First-principles data

amorphous SiO₂ with 4.1 OH/nm², band of the Si-O stretch of OH bonded to Si (the higher in wavenumber of 2 such; 2 modes per cell) at the reacting site after the step O-H* + Hf(NEtMe)4 → O-Hf(NEtMe)3* + HNEtMe, 1.5 nm² cell
functional: r2SCAN+rVV10
remark: not checked against measurements; one small patch, and a learned potential made the glass; the product may have lower forms
IIR per cell (E ⊥ surface): 39 km/mol

otherwise H-covered Si(110), band of the Ge-Si stretch of SiH2 bonded to Cl and Ge (one mode per cell) at the reacting site after the step SiH2Cl2(g) → SiH2Cl* + Cl* (at two bonded surface atoms (bare Si and bare Ge)), 1.3 nm² cell
functional: r2SCAN+rVV10
remark: not checked against measurements; the product may have lower forms; less sure, as it couples to atoms that were held
IIR per cell (E ⊥ surface): 0.0 km/mol

pristine Mo(110) slab, band of the up-and-down vibration of H bonded to three Mo (mixed with the in-plane vibration of H bonded to three Mo; one mode per cell) at the reacting site before the step Br* + H* → HBr (earlier: HBr dissociates at a bond to H), 1.1 nm² cell
functional: r2SCAN+rVV10
remark: not checked against measurements
IIR per cell (E ⊥ surface): 0.4 km/mol

hydroxylated α-Al₂O₃(0001) surface with 15.3 bridging OH groups per nm², band of the bend of CH bonded to two C and Ru (mixed with the bend of OH bonded to two Al; the 5th highest in wavenumber of 5 such; 6 modes per cell) at the reacting site after the step O-H* + RuCp2 → O-Ru(C5H5)* + CpH, 1.4 nm² cell
functional: r2SCAN+rVV10
remark: not checked against measurements; the product may have lower forms
IIR per cell (E ⊥ surface): 100 km/mol

β-Si3N4(10-10) with 4.5 NH2 and 4.5 NH per nm², band of the symmetric N-H stretch of NH2 bonded to Si (2 modes per cell) at the reacting site after the step N-H* + HfCl4 → N-HfCl3* + HCl, 1.3 nm² cell
functional: rev-vdW-DF2
remark: not checked against measurements; the product may have lower forms
IIR per cell (E ⊥ surface): 2.4 km/mol

amorphous InGaZnO4 with 6.9 OH per nm², band of the bend of OH bonded to Hf and In (the higher in wavenumber of 2 such; one mode per cell) at the reacting site before the step O-H* + O-HfCl3* → (O)2HfCl2* + HCl (earlier: HfCl4 binds at O-H and loses Cl as HCl), 1.2 nm² cell
functional: GGA-PBEsol
remark: not checked against measurements; one small patch, and a learned potential made the glass
IIR per cell (E ⊥ surface): 13 km/mol

pristine Ru(0001) slab, band of the in-plane vibration of H bonded to three Ru (the lower in wavenumber of 2 such; one mode per cell) at the reacting site after the step OMe* → H2C=O* + H* (earlier: OMe is adsorbed alone), 1.0 nm² cell
functional: rev-vdW-DF2
remark: not checked against measurements; the product may have lower forms
IIR per cell (E ⊥ surface): 0.0 km/mol